a (110)-oriented orthorhombic WNi2 surface (space group Immm, no. 71) was studied in the study of adsorption in HSE06 (starting from r2SCAN's structures), where its HSE06 ΔE_ads(C) equals 2.091 eV, its E_ads of CH3 (HSE06) equals 0.02 eV and its ΔE_ads(C) − ΔE_ads(CH3) (HSE06) equals 2.07 eV. a (0001)-oriented hexagonal Ni2As surface (space group P-62m, no. 189) was studied in the study of adsorption in HSE06 (starting from r2SCAN's structures), where its HSE06 ΔE_ads(C) equals 3.298 eV.